We ran transition-state theory on HSE06-D3(BJ)//r2SCAN+rVV10 on the reaction O-H* + RuO4 → O-RuO3(OH)* on hydroxylated monoclinic HfO2(-111), with 2.3 terminal OH and 2.3 bridging OH per nm² (1.31 nm² cell, gas at 10 Pa) (remark: r2SCAN+rVV10 missed its lab check on sticking probabilities; a lower path may exist; other bonds change too; the reference surface relaxed to a lower form; the surface rearranged as it relaxed) and found that its common logarithm of the rate coefficient for the reverse process (per second) at 250 °C is 6.6.